When CuMgInTe3 (space group Cm) is calculated with r²SCAN+rVV10, the vibrational free energy (50 K) is 23 meV/atom, the vibrational free energy (100 K) is 16 meV/atom, the vibrational free energy (200 K) is -11 meV/atom, the vibrational free energy (298 K) is -49 meV/atom, the vibrational free energy (600 K) is -209 meV/atom and the vibrational free energy (1000 K) is -482 meV/atom.
When monoclinic CuMgCoF₆ (space group #15) is calculated with r²SCAN+U, the vibrational free energy (50 K) is 53 meV/atom, the vibrational free energy (100 K) is 51 meV/atom, the vibrational free energy (200 K) is 41 meV/atom, the vibrational free energy (298 K) is 23 meV/atom, the vibrational free energy (600 K) is -74 meV/atom and the vibrational free energy (1000 K) is -259 meV/atom.
We ran r2SCAN on SC16 CuCl and found that its vibrational free energy (50 K) is 26 meV/atom, its vibrational free energy (100 K) is 21 meV/atom, its vibrational free energy (200 K) is -3 meV/atom, its vibrational free energy (298 K) is -37 meV/atom, its vibrational free energy (600 K) is -186 meV/atom and its vibrational free energy (1000 K) is -443 meV/atom.
We ran r2SCAN on tetragonal NaSbCl₂F₄ (space group #84) and found that its vibrational free energy (50 K) is 44 meV/atom, its vibrational free energy (100 K) is 39 meV/atom, its vibrational free energy (200 K) is 20 meV/atom, its vibrational free energy (298 K) is -8 meV/atom, its vibrational free energy (600 K) is -135 meV/atom and its vibrational free energy (1000 K) is -361 meV/atom.